Calculated properties

tetragonal ZnPt4Nb5 in P4/mmm, #123 by r²SCAN → N(EF) with SOC 0.53 per eV per atom, spin-orbit-corrected cohesive energy E_coh 5.96 eV per atom
Ti3Nb2Mo in P21/m by r²SCAN → Ti-3d N(EF) per eV per Ti atom 1.07, Nb-4d N(EF) per eV per Nb atom 0.86, Mo-4d N(EF) per eV per Mo atom 0.56
Pd5ZnAl4 in P4/mmm by r²SCAN → ħω_p (intraband, unscreened) 7.53 eV, minimum Drude plasma frequency over polarization directions 7.26 eV, lowest-energy plasmon 18.24 eV, negative of the ratio of the real to the imaginary part of the permittivity at 633 nm 3.7, solar energy absorption of an opaque layer 24 %, visible light transmittance of a 10 nm film 68 %
tetragonal Au12PtPd3 in P4/mmm, #123 by r²SCAN → mean Pd Bader volume 15.3 Å³, mean Pt Bader volume 17.3 Å³, mean Au Bader volume 17.2 Å³